DFT results

Sn2SSe3 (R-3m), sheet, 1 layer by HSE06+D3 → EA 5.11 eV
W2Mo3S6Se4 (Cm), sheet, 1 layer by HISS+SOC → EA 4.08 eV
CdZn2S3 (Imm2, #44), (100)-oriented surface, d_slab = 5.8 Å by HSE06 → EA 3.41 eV
Cd3Se2Te (Imm2), (010) surface, 13.2 Å film by PBEsol → EA 4.41 eV
CuBiO3 (P21/c, #14), (001)-oriented surface, d_slab = 8.4 Å by r2SCAN+D3(BJ)-ATM → EA 4.86 eV
Bi3Sb3S4Te5 (P1, #1), 2D sheet, number of layers: 2 by LDA (remark: doubtful) → EA 4.63 eV
RbO4Br (Pnma), (100) surface, 4.7 Å film by PBEsol+D3(BJ) → EA 3.35 eV
ordered Sn0.8Ge0.2Te (I4, #79), (100)-oriented surface, d_slab = 4.9 Å by r2SCAN → EA 3.91 eV
Rb4HfTe4 (I-42m, #121), (110)-oriented surface, d_slab = 5.2 Å by PBEsol → EA 1.97 eV
GaBr2, (001)-oriented film, thickness ~10 Å, Cl replacing the outermost Br atoms by rev-vdW-DF2 → EA 3.99 eV
Rb2CdSbH (P21/m, #11), (010)-oriented surface, d_slab = 4.7 Å by r2SCAN+SOC → EA 1.20 eV
CuPtBiS3 (P212121), (001) surface, 12.5 Å film by vdW-DF2 → EA 4.50 eV
K2NaI3 (Immm), (100) surface, 9.5 Å film by PBEsol+D3(BJ) → EA 2.22 eV
Ag2AuGaF6 (C2/m, #12), (010)-oriented surface, d_slab = 12.8 Å by HSE06 → EA 4.30 eV
ordered In0.75Ga0.25P (I-42m, #121), (100)-oriented surface, d_slab = 14.4 Å by MS-PBEl → EA 3.89 eV
GaO (Immm, #71), (010)-oriented surface, d_slab = 7.9 Å by HSE06 → EA 2.66 eV